DFT results

| compound | space group | method | result |
|---|---|---|---|
| X1-Tb$_2$SiO$_5$ | - | HSE06 | formation energy from the elements -3.5 eV atom⁻¹ |
| HgZr$_4$N$_3$ | P6$_3$/mmc | r2SCAN | shear modulus μ 97 GPa; E 248 GPa |